DFT results

MACE-MPA-0 (machine-learned potential) predicts that Al₄N₃P [Cm] has a compression modulus of 147 GPa.

SOGGA11 predicts that NiGe₂SeTe₂ [I4/mmm] (remark: not the ground state; doubtful: it includes the strain energy of another functional's geometry) has an E_form of -0.12 eV/atom.

HSE06 hybrid DFT predicts that CoI₃ [C2/m] (-0.8% [010] uniaxial strain) has a computed E_gap of 1.56 eV.

DD-RSH-CAM predicts that KNCO [R3m] has a computed E_gap of 9.02 eV.